Calculated properties

Compound & System & Theory & Remark & Result \\
\hline
bixbyite In$_{2}$O$_{3}$ & As$_{O}$ defect, net charge +3, off-centre As in the optimised geometry, akin to an interstitial with an adjacent vacancy, scattering by mobile carriers omitted & HSE06 (partly with r²SCAN force constants) + T-matrix and Boltzmann transport & the same calculation in r2SCAN missed its lab check on dopants that give free carriers; the defect's scattering is probably a little low & 300 K lattice thermal conductivity at a defect density of 1E17 cm-3 12.7 W m-1 K-1; κ$_{L}$ at 300 K with 1 × 10¹⁸ defects/cm³ 12.6 W m-1 K-1; lattice thermal conductivity at 300 K for a defect concentration of 1 × 10¹⁹ cm⁻³ 11.2 W m-1 K-1; κ$_{L}$ at 300 K with 1 × 10²⁰ defects/cm³ 7.19 W m-1 K-1 \\
low quartz (SiO$_{2}$) & (P$_{Si}$ + H$_{i}$) complex, overall spin moment 1 μB when the defect charge is -1, 0 μB when it is -2, metastable arrangement when it is -1 & r2SCAN & one charge is never the lowest (negative U); the pair isn't bound at some charges & generalized coordinate change ΔQ, charge states -1/-2 4.22 amu^½ Å; maximum atomic displacement between charge states -1 and -2 0.41 angstrom \\
bond scission in (CH3)2NNH2* to give N(CH3)2* and NH2* on Ir(111) with a pre-existing CH2CHCH2 adlayer of density 2.9 nm⁻² & supercell area of 1.03 nm² & harmonic transition-state theory on rev-vdW-DF2 & this method missed its lab check on clean surfaces' barriers; the layer rearranges into a higher form than its reference, and a lower one may exist; may be too fast, as any rise to the separated fragments isn't counted & log10 k$_{f}$(200 °C) in s⁻¹ 11.2; log10 k$_{f}$(300 °C) in s⁻¹ 11.5; log10 k$_{f}$(400 °C) in s⁻¹ 11.7 \\
N on Si's site with added H near the interface of pseudomorphic Si0.75Ge0.25 on Si(001) & 0.3 Å into the Si0.75Ge0.25 from interface 1 & HISS & one site in one model; the passivant doesn't stay bonded at the defect; not checked against measurements & passivation energy referenced to molecular H$_{2}$ (negative = exothermic, E$_{F}$ at mid-gap of Si$_{0.75}$Ge$_{0.25}$) -0.44 eV \\
bare Ru(0001) surface & band of the antisymmetric stretch of H bonded to Ru and Si (mixed with the symmetric stretch of H bonded to Ru and Si; bend of SiH bonded to three Ru; one mode per cell) at the reacting site before the step Cl* + SiH3* → SiH3Cl (earlier: SiH3Cl dissociates at its bond to Cl), cell area 1.0 nm² & r²SCAN+rVV10 & such values missed their lab check in r2SCAN+rVV10 & harmonic vibrational wavenumber ν̃ 838 cm^-1; harmonic frequency ω of the deuterated analog (D for H) 600 cm^-1 \\
interstitial O near the SiO$_{2}$/Si(111) interface & 0.5 Å deep on the Si side of interface 2, 2 Si bonds for q = 0, 2 Si bonds for q = -2, E$_{F}$ = E$_{VBM}$(Si), μ from O$_{2}$ molecules & r2SCAN & one site in one model; not checked against measurements & defect formation energy E$_{f}$ for q = 0 -3.35 eV \\
amorphous multicomponent oxide with In, Ga and Zn cations in a mole ratio of 2:1:1 & In atom (neighbours O at 2.09, 2.11, 2.16 and 2.28 Å; nearest metal Ga at 2.81 Å; 3.17 Å from the defect) with the most spin in its sphere at an O vacancy (charge +1; the missing O was bonded to 2 In, 1 Ga and 1 Zn; nearest metals Ga at 2.2 Å, Zn at 2.2 Å, In at 2.4 Å, In at 2.7 Å and In at 3.2 Å) & r2SCAN & not checked against measurements; a learned potential made the glass; this method's Ga and In couplings were 30 to 70% too small in two measured radicals; the isotropic part lacks core polarization; this form is never the stable one in HSE06 & ¹¹⁵In Fermi contact hyperfine coupling 3779 MHz; ¹¹⁵In HFCC (smallest-magnitude principal component) 3701 MHz; ¹¹⁵In A-tensor principal value (middle by absolute value) 3706 MHz; largest-magnitude principal value of the ¹¹⁵In hyperfine tensor 3928 MHz \\
gas-phase oxygen atom transfer reaction CoCl$_{2}$ + N$_{2}$O → CoOCl$_{2}$ + N$_{2}$ & - & r²SCAN-D4//ωB97X-D3(BJ) & the same calculation in ωB97M-V missed its lab check on transition metals' reaction enthalpies & 298 K reaction enthalpy -48.2 kJ/mol \\